Computed values

formula, space group, theory, computed Eg [eV]
BaMgSi, P4/nmm, M06-SX, 0.0